Simulation summary

compound	system	method	remark	⁷¹Ga quadrupolar coupling constant C_Q [MHz]	ηQ
InGaZnO4 quenched into the amorphous state at 3 K ps⁻¹	Ga atom (bonded to 4 O; 3.69 Å from the defect) at an O vacancy holding one H (charge +1; as H on metal; the missing O was bonded to 1 Ga and 2 Zn; nearest metals Ga at 1.5 Å, Zn at 2.0 Å, Zn at 2.6 Å, Ga at 2.9 Å and Ga at 2.9 Å)	DFT (r2SCAN)	such values missed their lab check; a learned potential made the glass; includes a lasting rearrangement of the glass; the sign means little, as η is near 1	-9.7	0.98